Computed values

Calculations on RbLiWO4 in No. 159 with PBEsol yield an E_form of -2.26 eV per atom.
Calculations on CaAgBi in No. 187 with PET-OMat-S (machine-learned potential) yield an E_form of -0.50 eV per atom.
With WC, we obtain for CrPt5 in No. 123 (remark: doubtful: it includes the strain energy of another functional's geometry) an E_form of -0.09 eV per atom.
With r2SCAN+D3(BJ), we obtain for TiNb3S4Se4 in No. 156 an E_form of -1.18 eV per atom.
With r²SCAN, we obtain for Nb5Ga2C3 in No. 166 (remark: doubtful: it includes the strain energy of another functional's geometry) an E_form of -0.66 eV per atom.
With MACE-MPA-0 (machine-learned potential), we obtain for Co7Pt in P-6m2 an E_form of -0.03 eV per atom.
Calculations on Ba2Ag2ZnO2Se2 in No. 139 with PBEsol yield an E_form of -1.44 eV per atom.
With RPA@r2SCAN, we obtain for CaNiSi2 in No. 63 an E_form of -0.50 eV per atom.
With r²SCAN, we obtain for VMoB in Cmcm an E_form of -0.55 eV per atom.
With RPA@r2SCAN, we obtain for AuInSe2 in No. 166 an E_form of -0.37 eV per atom.
Calculations on Ba4As2S in No. 227 with r²SCAN yield an E_form of -1.55 eV per atom.
Calculations on TaPt6Sb in No. 123 with HSE06 yield an E_form of -0.56 eV per atom.
With PBEsol, we obtain for HfAuAg in No. 107 an E_form of -0.35 eV per atom.
With SCAN, we obtain for Ge5Si10C in No. 156 (remark: doubtful: it includes the strain energy of another functional's geometry) an E_form of 0.17 eV per atom.
With r2SCAN+SOC, we obtain for LuScNb2Si2 in Ima2 (remark: doubtful: it includes the strain energy of another functional's geometry) an E_form of -0.69 eV per atom.
With r²SCAN, we obtain for In3Al3N2As4 in No. 156 an E_form of -0.25 eV per atom.
Calculations on In2HfCl6 in No. 164 with SCAN+rVV10 yield an E_form of -1.68 eV per atom.
With SCAN, we obtain for Lu2SiSe in No. 166 (remark: doubtful: it includes the strain energy of another functional's geometry) an E_form of -1.32 eV per atom.
Calculations on Au4Ga3Sb in I4/mmm with PET-OMat-S (machine-learned potential) yield an E_form of -0.11 eV per atom.
With HSE06, we obtain for Sr2S3 in No. 2 an E_form of -1.70 eV per atom.
With PBEsol, we obtain for Sn2GeSe3 in C2/c an E_form of -0.36 eV per atom.
Calculations on CoFe6Ni7 in P4/mmm with BEEF-vdW (remark: doubtful: it includes the strain energy of another functional's geometry) yield an E_form of -0.03 eV per atom.
With r²SCAN, we obtain for MnFeIr2Co2In2 in No. 23 an E_form of -0.12 eV per atom.
Calculations on SrAlBr6 in No. 225 with r²SCAN yield an E_form of -1.43 eV per atom.
Calculations on YAl6BN8 in No. 156 with HSE06 yield an E_form of -1.21 eV per atom.
Calculations on MgCdZn2S4 in No. 119 with PBEsol yield an E_form of -0.77 eV per atom.
In the lab, Mo2B (I4/mcm) shows a formation enthalpy of -25.5 kcal/mol (298 K). Calculations on Mo2B in No. 162 with LDA (remark: doubtful: it includes the strain energy of another functional's geometry) yield an E_form of -0.12 eV per atom.
With r2SCAN+rVV10, we obtain for Cs3RbO2 in No. 115 an E_form of -1.13 eV per atom.
With r²SCAN, we obtain for Co4PdNi in Cm (remark: doubtful: it includes the strain energy of another functional's geometry) an E_form of 0.04 eV per atom.
With PBEsol, we obtain for CoNi in No. 221 an E_form of 0.17 eV per atom.
With mBEEF, we obtain for CuSiO3 in No. 161 an E_form of -1.77 eV per atom.
Calculations on BaBiAlS4 in No. 12 with PBEsol yield an E_form of -1.08 eV per atom.